compound	space group	system	theory	remark	result
stack of Si3N4 on GaN(1-100)	-	at interface 2	HISS	one small model of the interface; the same calculation in HSE06 missed its lab check	ΔEV = EV(GaN) − EV(a-Si3N4) -0.96 eV; conduction band offset, EC(a-Si3N4) − EC(GaN) 2.18 eV
gas-phase dissociative ionization e⁻ + SiCpH → SiCp⁺ + H + 2 e⁻	-	-	r2SCAN-D4//ωB97X-D3(BJ)	not checked against measurements	0 K thermochemical threshold energy 8.07 eV
6-cation-layer free-standing (0001) slab of hexagonal wurtzite AlN (P63mc)	-	4 H⁺ on the negative surface balanced by as many NH2⁻ on the positive surface, adsorbed in a 33 Å² (2×2) cell	r2SCAN+rVV10	not checked against measurements	average cation–NH bond length for 3-fold coordinated NH on the negative polar surface 1.89 Å; average Bader charge qB of NH bridging 3 cations on the negatively polarised face -1.75 e
atomic H on O-precovered Mo(110) (10.7 O/nm²)	-	A = 1.12 nm²	RPBE//rev-vdW-DF2	the same calculation in rev-vdW-DF2 missed its lab check on clean surfaces; the layer rearranges into a lower form than its reference; the layer has a lower arrangement that the search missed	formation energy referenced to gas-phase H2 -0.31 eV; E_ads − E_ads(clean surface), positive if weaker 0.27 eV
non-crystalline Ga-Zn oxide of metal composition Ga:Zn = 1:1	-	Zn atom (neighbours O at 1.93, 1.94, 1.96 and 2.33 Å; nearest metal Zn at 2.89 Å; 2.58 Å from the defect) at interstitial H (charge +1; as a hydroxyl; nearest metals Ga at 2.4 Å, Ga at 2.6 Å, Zn at 2.6 Å, Zn at 2.6 Å and Zn at 2.6 Å)	HSE06 on r2SCAN geometries	such values missed their lab check; a learned potential made the glass; includes a lasting rearrangement of the glass	⁶⁷Zn quadrupolar coupling constant C_Q 40.6 MHz; asymmetry parameter of the nuclear quadrupole interaction 0.36
splitting of the adsorbed amidinate complex Al(N(CH3)2)(Me-amd) into Al(Me-amd) and N(CH3)2 adsorbates on RhAl(110) terminated by aluminum and rhodium	-	Me-amd: N,N'-dimethylacetamidinate	rev-vdW-DF2	this method missed its lab check	reaction barrier measured from the adsorbed reactant 0.84 eV
Ruddlesden-Popper Sr5Ti4O13	-	(001) film at -2% biaxial strain, space group Ccce, the ideal Ruddlesden-Popper cell's axes a ≤ b	PBEsol on r2SCAN+rVV10 geometries	not checked against measurements	average Born effective charge of O along the a axis -3.21 e; mean Born charge of oxygen in the b direction -3.21 e; average Born effective charge of O along the c axis -2.90 e
InGaZnO4 (amorphous)	-	O atom (bonded to 4 In; 2.43 Å from the defect) at an O vacancy (charge +2; the missing O was bonded to 3 In and 1 Zn; nearest metals In at 2.1 Å, Zn at 2.2 Å, In at 2.4 Å, In at 2.9 Å and Ga at 3.0 Å)	r2SCAN	such values missed their lab check; a learned potential made the glass	electric quadrupole coupling constant C_Q of the O-17 nucleus -2.42 MHz; asymmetry parameter of the nuclear quadrupole interaction 0.60
Mg2Ir5SiB2	P4/mbm	r2SCAN structure	r2SCAN + SOC	-	a-axis ρ₀λ figure of merit in the constant-mean-free-path approximation 42.4 ×10⁻¹⁶ Ω m²; ρ₀λ product along c (constant mean free path approximation) 17.5 ×10⁻¹⁶ Ω m²; resistivity-mean free path product ρλ in the constant-λ approximation (from the orientationally averaged conductivity) 28.7 ×10⁻¹⁶ Ω m²
hexagonal wurtzite AlN with a cation-site Hf fraction of 2.08% and an anion-site C fraction of 2.08%	-	fully relaxed, single Al47HfCN47 SQS	LDA	-	κ⊥ (static, perpendicular to c, fixed strain) 8.28; clamped static relative permittivity along the c axis 10.65
alpha-Al2O3	R-3c	C on Al's site next to Ga on Al's site, charge +1	r2SCAN	such values missed their lab check	initial-state O 1s core-level binding energy shift relative to the pristine crystal for an atom 1.1 Å from the defect center 2.90 eV; initial-state O 1s core-level binding energy shift relative to the pristine crystal for an atom 1.7 Å from the defect center -0.54 eV; initial-state O 1s core-level binding energy shift relative to the pristine crystal for an atom 2.0 Å from the defect center 2.92 eV; initial-state O 1s core-level binding energy shift relative to the pristine crystal for an atom 2.1 Å from the defect center 0.58 eV; initial-state O 1s core-level binding energy shift relative to the pristine crystal for an atom 2.6 Å from the defect center -0.86 eV; initial-state O 1s core-level binding-energy shift relative to the perfect crystal (single atom 2.7 Å from the defect center, lower value of the 2 inequivalent sites at that distance) 0.56 eV
ZB indium phosphide	-	point defect H_P	HSE06	-	(+2/0) level relative to the valence band maximum 0.70 eV; (+2/0) level's depth below the conduction band minimum 0.71 eV
gaseous Ti(C5Me5)I3	-	-	PBE0-D3(BJ)	-	r_min(Ti–C), centre to ligand 2.338 Å; maximum centre–ligand Ti–C bond distance 2.356 Å; R(Ti-I), central atom-ligand 2.602 Å; intrinsic atomic orbital charge on the central Ti 0.96 e; Bader charge of the central Ti atom 1.73 e
bare Ru(0001)	-	reaction [C2H3O2]* + Ta(NMe2)5 → NMe2* + [C2H3O2]Ta(NMe2)4* (Ta(NMe2)5 = pentakis(dimethylamido)tantalum) at a full inhibitor layer of acetic acid (bound by AcOH → C2H3O2* + ½ H2; 7.6 per nm²), less one molecule per cell,, 1.57 nm² cell	rev-vdW-DF2//r2SCAN+rVV10	not checked against measurements; from a constrained structure, not a true saddle	ETS relative to the separated reactants 3.23 eV; energy barrier with respect to the adsorbed state 3.75 eV
cluster of 6 Al atoms on adsorbate-free tetragonal W2N(001) isostructural with β-Mo2N	-	unreacted on the surface	RPBE	the same calculation in r2SCAN+rVV10 missed its lab check; the surface is metastable, as it has a lower form	energy of the heaped or upright form less the flat-lying form 0.35 eV
polar Pca2_1 Hf0.5Zr0.5O2(001) slab between the Ti faces of two TiN(111) electrodes shorted together	-	8 cation planes thick, ordered alloy, rock-salt TiN strained to fit the film, abrupt single-domain model, polarization counted from cubic fluorite, with 1/2 O added for each outermost cation at its top interface, at the bottom electrode	PBEsol with a finer k-mesh on r2SCAN+rVV10 geometries	the same calculation in r2SCAN+rVV10 missed its lab check; includes any change in the interface's bonding	electron barrier change ΔΦn upon polarization switching (away from the electrode minus toward it) 0.27 eV
ZrSi2 (zirconium disilicide)	Cmcm	H interstitial migration, highest saddle point for diffusion in the (010) plane, H coordinated by 2 Si and 1 Zr	r2SCAN	-	lower local-mode energy ħω_⊥ of hydrogen transverse to the path (frozen host) 114 meV; higher vibrational energy ħω of H perpendicular to the migration path (host atoms fixed) 185 meV
gaseous RhCp(PH3)	-	name: (cyclopentadienyl)(phosphine)rhodium	ωB97M-V//ωB97X-D3(BJ)	the singlet is spin-contaminated, so the true gap may differ much; a ground state's spin is unsure	electronic energy of the singlet state with respect to the triplet state 0.12 eV
diamond cubic silicon	-	C_i–N_i pair, charge 0, Cs symmetry, atom: the defect's N, with 3 Si as neighbours	r2SCAN	-	Einstein frequency along the stiffest axis (all other atoms fixed) 953 1/cm; ν̃_E (intermediate-stiffness axis, all other atoms fixed) 641 1/cm; single-atom vibrational frequency in the softest direction with all other atoms frozen 285 1/cm
4H-SiC	P63mc	Be on Si's site, on the hexagonal site of Si, net spin 1 μB at charge -1 and 0 μB at charge -2	r2SCAN	-	offset ΔQ of the potential energy curve minima for charge states -1 and -2 1.03 amu^½ Å; maximum atomic displacement between charge states -1 and -2 0.22 Å
gaseous SnHCl2⁻	-	singlet, anion of: dichlorohydridotin	ωB97X-D3(BJ)	-	net Hirshfeld charge on the Sn atom 0.01 e; net Hirshfeld charge on the H atom -0.18 e; Hirshfeld partial charge on each chlorine atom -0.42 e
Al at the coincidence interface of Ru(0001) with Al-terminated α-Al2O3(0001)	-	Γ = 1/0.76 atoms/nm², 3:1 interface supercell, twisted by 30°, Al2O3 lattice strained -1.6% and -1.6%	RPBE	the same calculation in r2SCAN missed its lab check; an idealized interface, with no sites tried inside the Al2O3; the cell's two interfaces act on each other across the thin layer	Rice-Wang change in work of separation per solute atom, solute on the Ru fracture surface (negative if embrittling) -0.29 eV
a parallel bilayer of MoSe2 midway between AbA BcB and AbA CaC stacking	-	sites lettered from the bottom, anions in capitals	LDA	not checked against measurements	energy difference ΔE with respect to the AbA BcB stacking order 20.42 meV per unit cell; vdW gap d_vdW (atomic plane to atomic plane) 3.187 Å
Cu3Au-type Pt3Zr	-	r2SCAN-optimized geometry	r2SCAN + SOC + Boltzmann transport with a constant mean free path	not checked against measurements	Δρ⊥/ρ0 (orbital, averaged over three axes, Bλ = 100 T·nm) 1.3 %; Δρ⊥/ρ0 (orbital, averaged over three axes, Bλ = 1000 T·nm) 71 %; longitudinal orbital MR (three-axis average, field × mean free path = 100 T nm) 0.063 %; longitudinal orbital MR (three-axis average, field × mean free path = 1000 T nm) 0.60 %